crystal; space group; system; method; remark; result
amorphous In-Zn oxide (In:Zn = 1:1); -; "O atom (bonded to 2 In and 2 Zn; 3.16 Å from the defect) at an O vacancy (charge +2; the missing O was bonded to 2 In and 1 Zn; nearest metals In at 2.1 Å, Zn at 2.2 Å, In at 2.3 Å, Zn at 2.9 Å and In at 2.9 Å)"; r²SCAN; "not checked against measurements; a learned potential made the glass; without the cell's charged background, about 0.2 eV higher per unit of positive charge; with the core hole its sign may differ"; "initial-state O 1s binding-energy shift (relative to its element's mean in the defect-free film) 0.56 eV; initial-state O 1s binding-energy shift (relative to the same atom without the defect) 0.25 eV"
bare Pt(111); -; reaction Mo(MeCp)(CO)2(NO) → Mo(MeCp)(CO)(NO)* + CO* (Mo(MeCp)(CO)2(NO) = dicarbonyl(methylcyclopentadienyl)(nitrosyl)molybdenum), 1.07 nm² cell; optB88-vdW//r2SCAN+rVV10; "not checked against measurements; its electronic state is in doubt"; reaction energy (from the separated reactants to the adsorbed products, with the surface annealed) -3.72 eV
gaseous Mn(CO)4; -; name: tetracarbonylmanganese; r2SCAN-D4//ωB97X-D3(BJ); "not checked against measurements; the double hybrid and the other functionals disagree"; anion vertical detachment energy 2.77 eV
a-HfO₂ (6.7 OH/nm²); -; "reaction [C2H3O2]* + HfCp2Me2 → Me* + [C2H3O2]Hf(C5H5)2Me* (HfCp2Me2 = bis(cyclopentadienyl)dimethylhafnium) at a full inhibitor layer of acetic acid (bound by AcOH + OH* → C2H3O2* + H2O; 6.7 per nm²), less one molecule per cell,, cell footprint 1.19 nm²"; ωB97M-V//r2SCAN+rVV10; "not checked against measurements; one patch of a glass that a learned potential made"; reaction energy (from the separated reactants to the adsorbed products) 0.33 eV
pristine β-Si₃N₄(0001); -; etch step HCl(g) → Cl (on 1 Si) + H (on 1 N) (HCl splitting its H-Cl bond, starting over Si and N), computational cell spanning 1.50 nm² in the surface plane; rev-vdW-DF2//r2SCAN+rVV10; "not checked against measurements; the surface is metastable, as it has a lower form"; "adsorption energy before reaction (negative if bound) -0.70 eV; reaction energy (from the separated reactants to the product) -3.39 eV"
the gas-phase dissociation SiMe2(NEtMe)⁻ → SiMe2 + NEtMe⁻; -; -; ωB97M-V//ωB97X-D3(BJ); not checked against measurements; dissociation energy at 0 K 3.10 eV
bare GaAs(110) surface; -; Cl atom (bonded to Ga of the surface) of the adsorbed product of the step MoO2Cl2 → MoO2Cl* + Cl*, coverage 0.74 × 10¹⁴ cm⁻²; r2SCAN on r2SCAN+rVV10 geometries; the product may have lower forms; "Bader charge of Cl (ground state) -0.61 e; Bader charge of Cl (with the core hole, counting its charge) 0.06 e; adsorbate's gain of Bader electrons with the core hole (which overstates the charge transfer) 0.25"
amorphous InGaZnO4 of low density (4.75 g/cm³); -; "O atom (bonded to 1 In, 1 Ga and 1 Zn; 3.22 Å from the defect) at an O vacancy holding one H (charge -1; as H on metal; the missing O was bonded to 1 In and 2 Ga; nearest metals Ga at 1.6 Å, Ga at 1.8 Å, In at 2.3 Å, Zn at 3.2 Å and Zn at 3.2 Å)"; HSE06 on r2SCAN geometries; "such values missed their lab check; a learned potential made the glass; metals trap two of the electrons, and in HSE06 such forms are almost never as stable as charge +1"; quadrupole coupling C_Q of ¹⁷O 5.04 MHz
Σ67 (337)[1-10] symmetric tilt grain boundary in rock-salt ZrN; -; -; PBEsol; "not checked against measurements; a lower structure may exist; may depend on the cell's size"; grain boundary energy 2.616 J/m²
aqueous conversion of [Ni(C2H2O2S)(H2O)4] (octahedral, triplet, ligand bound by 1 carboxyl O and 1 thiol S) to [Ni(C2H2O2S)(H2O)3] (trigonal bipyramidal, triplet, ligand bound by 1 carboxyl O and 1 thiol S); -; "balanced by liquid water; ligand, in any protonation state: thioglycolate"; ωB97M-V/SMD//B3LYP-D4 with no outer waters; not checked against measurements; standard Gibbs energy change at 25 °C 4.2 kJ/mol
α-cristobalite SiO₂(101) slab with 4.9 single Si–OH groups per square nanometer of surface; -; reaction O-H* + AlMe2(OiPr) → O-AlMe2* + iPrOH (first ligand exchange), calculated in a cell of 1.63 square nanometers; HSE06-D3(BJ)//r2SCAN+rVV10; -; "calculated gap of the thin slab with its surface states (before the step) 7.75 eV; highest occupied level of the slab (before the step, relative to vacuum) -9.19 eV; lowest unoccupied level of the slab (before the step, relative to vacuum) -1.44 eV; calculated gap of the thin slab with its surface states (at the transition state) 6.12 eV; calculated gap of the thin slab with its surface states (after the step, with any gaseous product gone) 5.65 eV; highest occupied level of the slab (after the step, with any gaseous product gone, relative to vacuum) -7.13 eV"
a single Rh adatom on bare MgO(100); -; -; transition-state theory on PBEsol with r2SCAN+rVV10's prefactor; "the same calculation in r2SCAN+rVV10 missed its lab check on barriers; only a scale, as the barrier is under 3 kT"; "rate per path of hopping in the easiest direction (250 °C) 4.7e+10 s⁻¹; rate per path of hopping in the easiest direction (400 °C) 8.8e+10 s⁻¹"
polar orthorhombic (Pca21) ZrO2 with In on 3.12% of the cation sites and Nb on 3.12% of the cation sites; -; stress-free, one quasi-random Zr30InNbO64 cell, lowest unconstrained path found for polarization reversal in 32 formula units; PBEsol; not checked against measurements; switching barrier 35.9 meV per formula unit
orthorhombic TiSi₂; No. 63; isolated 0.53 nm thick (001) slab, 3-atomic-layer-thick film; RPBE on rescaled r2SCAN geometries; not checked against measurements; "excess energy over the bulk crystal (0 K) 0.522 eV/atom; excess energy per nominal surface area (0 K) 1.55 J/m²"
HfCp(NMe2)3 adsorbed on bare Si(100), with buckled dimers (p(2×2)); -; coverage 0.85 per nm², intact; rev-vdW-DF2//r2SCAN+rVV10; "the same calculation in r2SCAN+rVV10 missed its lab check; partly dissociated, with a bond stretched by over 18%"; adsorption energy (negative if bound) -2.90 eV
an O vacancy in a stack of amorphous HfO2 between Ru(0001) electrodes; -; 2.3 Å from the electrode's outer plane at interface 2, at a site bonded to 3 Hf + 1 Ru, 10.5×10¹³ per cm²; LAK; "one site in one model; the defect moves or rebonds away from this site; includes another atom's leaving its site; far spins add noise; not checked against measurements"; "formation energy at the electrode's Fermi level (against O2 molecules) 3.85 eV; scavenging energy to move this site's O into the electrode (negative if favourable) (between the electrode's inner atoms) 4.95 eV; energy to move this site's O to the nearer interface (negative if favourable) 0.69 eV"
monoclinic ZrO₂; No. 14; carbon-for-oxygen substitution adjacent to a silicon-for-zirconium substitution, charge +2, at a 3-fold site of O, C1 symmetry, atom: the defect's Si, with 4 O and 1 C as neighbours; r²SCAN; -; "single-atom (Einstein) wavenumber (stiffest axis, with all other atoms held) 608 cm-1; single-atom (Einstein) wavenumber (middle axis, with all other atoms held) 526 cm-1; single-atom (Einstein) wavenumber (softest axis, with all other atoms held) 418 cm-1"
reaction Ta(NH2)Cp(CO)* → TaCp(NH)(CO)* + H* on N-terminated ε-TaN(10-11); -; -; optB88-vdW//rev-vdW-DF2; this method puts whole depositions too far uphill; reaction energy (each species adsorbed separately) -0.73 eV
zinc-blende GeSi; F-43m; La on Ge's site, ordered model, charge -1, La relaxed off the site, like an interstitial beside a vacancy, no free-carrier scattering, 1e20 defects/cm³, 300 K, relaxation-time approximation; HSE06 (partly with r2SCAN force constants) + T-matrix and Boltzmann transport; "the same calculation in r2SCAN missed its lab check on dopants that give free carriers; from a small supercell, whose images affect the defect strongly; the real, disordered material conducts heat much less well; rough, as an atom is too loosely held to be harmonic"; "phonon frequency (below which 50% of the heat is carried) 1.2 THz; phonon mean free path (below which 50% of the heat is carried) 150 nm"
tetragonal LaPd₂Si₂; No. 139; structure optimized with r2SCAN; HSE06 + Boltzmann transport with a constant mean free path; the same calculation in r2SCAN missed its lab check; "ordinary weak-field Hall coefficient at 295 K (negative if electron-like) (field along a) 1.67 ×10⁻¹⁰ m³/C; ordinary weak-field Hall coefficient at 295 K (negative if electron-like) (field along c) -1.53 ×10⁻¹⁰ m³/C; ordinary weak-field Hall coefficient at 295 K (negative if electron-like) (averaged over directions) 0.600 ×10⁻¹⁰ m³/C"
La- and Ta-codoped o-Hf₀.₅Zr₀.₅O₂ (Pca2₁), La at 6.25% and Ta at 6.25% of the cation sublattice; -; no applied stress, one SQS realization with cell contents Hf₁₄Zr₁₄La₂Ta₂O₆₄; r2SCAN+rVV10; -; "volume per cation site 34.12 Å³; mean polar displacement of the anions from their fluorite sites 0.280 Å"
gas-phase reaction AsH2(NiPr2) → AsH + HNiPr2; -; -; transition-state theory on PBE0-D3(BJ); "not checked against measurements; the products need a change of spin"; "log10 of the high-pressure rate constant in s⁻¹ (200 °C) -5.1; log10 of the high-pressure rate constant in s⁻¹ (300 °C) -1.9; log10 of the high-pressure rate constant in s⁻¹ (400 °C) 0.4"
a-Ta₂O₅ (4.7 OH/nm²); -; "reaction O-H* + MoO2Cl2 → O-MoO2Cl* + HCl at a full inhibitor layer of butanethiol (bound by BuSH + OH* → C4H9S* + H2O; 3.1 per nm²), less one molecule per cell,, cell footprint 1.27 nm²"; rev-vdW-DF2//r2SCAN+rVV10; "not checked against measurements; an unconfirmed saddle; one patch of a glass that a learned potential made; the slab has a lower form"; "transition-state energy (relative to the separated reactants) -0.21 eV; activation barrier (from the adsorbed state) 0.52 eV; shift of the transition-state energy by the inhibitor (inhibited less uninhibited surface, each at its best site) 0.93 eV"
splitting of the silicon model compound Si(OH)₃-SiH₃ at the Si-Si bond by the OH⁻ anion in water; -; no further explicit waters, etchant at 1 mol/L, associative path; ωB97M-V/SMD//B3LYP-D4; "this method missed its lab check; with so few waters the separated reactants lie too high, so the etchant seems too reactive"; "electronic energy of the reactant complex relative to the separated reactants -90.7 kJ/mol; electronic energy of the first transition state relative to the separated reactants (Si-O forms) -42.9 kJ/mol; electronic energy of the first intermediate relative to the separated reactants (adduct) -85.5 kJ/mol; electronic energy of the second transition state relative to the separated reactants (Si-Si breaks) -82.3 kJ/mol; electronic energy of the second intermediate relative to the separated reactants (with the bond broken and a new group on the center) -108.6 kJ/mol; electronic energy of the third transition state relative to the separated reactants (H transfer) -88.9 kJ/mol"
CH₃N(C)CH₂CH₂NCH₂* dissociation to CH₃N(C)CH₂CH₂NCH* + H* on the NiAl(110) surface exposing both Al and Ni; -; -; RPBE//rev-vdW-DF2; -; activation barrier from the adsorbed reactant 0.63 eV
tetragonal MoSi₂; No. 139; freestanding nanowire (growth direction [110], diameter 0.95 nm), 24 atoms/cell, cell formula Mo₈Si₁₆; PBEsol on rescaled r2SCAN geometries; "partly reconstructed from the ideal cut; functionals differ widely on its moments"; largest atomic magnetic moment 0.00 μB
N₂(ads) → 2 N(ads) on Mo(110) covered with 7.1 NH nm⁻²; -; 1.12 nm² of surface per periodic cell; optB88-vdW//rev-vdW-DF2; "not checked against measurements; the layer has a lower arrangement that the search missed; the search may have missed a lower arrangement of the layer"; reaction energy (each species adsorbed separately) -2.18 eV
cubic RhAl; No. 221; freestanding nanowire (growth direction [110], diameter 1.83 nm), 84 atoms/cell, cell formula Al₄₂Rh₄₂; r²SCAN; -; density of states at the Fermi level 0.329 states/(eV atom)
HfSiO4; I41/amd; vacancy of Si, charge -1, spin 1/2, about C1 symmetry, nucleus: O with 1 Si at 1.63 Å and 2 Hf at 2.14 to 2.22 Å, 2.65 Å from the atom with the most spin; HSE06; -; "principal ¹⁷O hyperfine value (smallest in size) -3.61 MHz; principal ¹⁷O hyperfine value (middle in size) -3.75 MHz; principal ¹⁷O hyperfine value (largest in size) -13.5 MHz; core-polarization part of the isotropic ¹⁷O hyperfine coupling 2.35 MHz"
gas-phase reaction SiEtCl3 → SiCl3 + Et; -; -; a collision-limit estimate on r2SCAN-D4//PBE0-D3(BJ); not checked against measurements; "log10 of an upper bound on the high-pressure rate constant in s⁻¹ (200 °C) -18.0; log10 of an upper bound on the high-pressure rate constant in s⁻¹ (300 °C) -11.4; log10 of an upper bound on the high-pressure rate constant in s⁻¹ (400 °C) -6.8"
amorphous In-Zn oxide (In:Zn = 1:3); -; "O atom (bonded to 4 Zn; 3.09 Å from the defect) at an O vacancy holding one H (charge +1; as H on metal; the missing O was bonded to 2 In and 1 Zn; nearest metals Zn at 1.8 Å, In at 2.1 Å, Zn at 2.7 Å, In at 2.7 Å and Zn at 2.9 Å)"; HSE06 on r2SCAN geometries; "such values missed their lab check; a learned potential made the glass; includes a lasting rearrangement of the glass"; quadrupole coupling C_Q of ¹⁷O 1.28 MHz
gas-phase dissociation Al(vinyl)Cl → Al(vinyl) + Cl; -; -; CCSD(T)//ωB97X-D3(BJ); not checked against measurements; bond dissociation energy at 0 K 3.52 eV